First-principles data

According to r2SCAN+rVV10, monoclinic Ga(NH3)3F3 (P21/c) has a hole polaron level depth (ε_pol − E_VBM) of 4.14 eV and a self-trapping energy EST of a hole of 1.665 eV. According to DFT (r2SCAN), rhombohedral Mg3MoO6 (R3) has a hole polaron level depth (ε_pol − E_VBM) of 2.09 eV, a self-trapping energy EST of a hole of 0.90 eV and a depth of the self-trapped hole level on O of 2.09 eV. At the DFT (r2SCAN) level, triclinic barium pyroarsenate (Ba2As2O7) (P-1) shows a hole polaron level depth (ε_pol − E_VBM) of 2.26 eV and a self-trapping energy EST of a hole of 1.004 eV. At the DFT (r2SCAN) level, K3OBr (Pm-3m) shows a hole polaron level depth (ε_pol − E_VBM) of 1.06 eV and a self-trapping energy EST of a hole of 0.434 eV.